Simulation summary

At the scalar-relativistic Hartree-Fock level, the isolated neutral As–Xe diatomic system (lowest state identified, spin-unrestricted SCF) (remark: unlike r2SCAN's) shows a 2M_S at R = 0.35 Å of 3 and a 2M_S at R = 0.5 Å of 5.

According to HSE06, an iron-for-gallium substitution (Fe_Ga) in beta-Ga₂O₃ (charge 0, spin 5/2, on the Ga site with 6 O at a mean 2.00 Å, about Cs symmetry, nucleus: O with 3 Ga at 1.86 to 2.07 Å and 1 Fe at 2.05 Å, 2.05 Å from the atom with the most spin) has a PAW-sphere p spin population of the atom of 0.068 electrons.

According to a collision-limit estimate on CCSD(T)//PBE0-D3(BJ) with Lindemann falloff, the gas-phase reaction AlH(CH3)2 → AlH(CH3) + CH3 (remark: not checked against measurements) has an upper-limit log10 k (k in s⁻¹) at 300 °C with 100 Pa of N₂ as bath gas of -13.4.

According to r²SCAN+rVV10, an inhibitor layer of (diethylamino)trimethylsilane (bound by SiMe3(NEt2) → SiC7H18N* + ½ H2) on bare TiN(100) surface (surface cell area 1.78 nm², 0.6 molecules nm⁻²) (remark: this layer may not form) has a work function (WF) of 2.76 eV.

At the optB88-vdW//rev-vdW-DF2 level, the SiHOC(CH₃)(CHC(CH₃)(O)) surface species on (011)-oriented, Si-terminated IrSi (axes chosen so that b < a < c) (remark: the same calculation in rev-vdW-DF2 missed its lab check) shows a formation energy relative to CH₄(g), H₂O(g), SiH₄(g) and H₂(g) of 1.66 eV.

According to scalar-relativistic MP2, the isolated neutral Se–Sn diatomic system (state: lowest found, energy reference: free atoms) (remark: not checked against measurements) has a potential energy of interaction with the atoms 1.2 Å apart of 77.30 eV, a potential energy of interaction with the atoms 1.3 Å apart of 49.65 eV, a potential energy of interaction with the atoms 1.4 Å apart of 31.39 eV, a potential energy of interaction with the atoms 1.5 Å apart of 19.03 eV, a potential energy of interaction with the atoms 1.6 Å apart of 10.58 eV and a potential energy of interaction with the atoms 1.8 Å apart of 0.971 eV.

According to r2SCAN, zinc blende ZnO doped with 8.33% Sr on the cation sites (fully relaxed Zn₄₄Sr₄O₄₈ supercell, one special quasi-random structure) (remark: not checked against measurements) has a lattice parameter a of 4.622 Å.

At the scalar-relativistic Hartree-Fock level, an isolated pair of neutral P and Rh atoms (lowest electronic state found, relative to the separate atoms) (remark: not checked against measurements) shows a potential energy of interaction with the atoms 1.8 Å apart of 1.857 eV and a potential energy of interaction with the atoms 2 Å apart of 0.321 eV.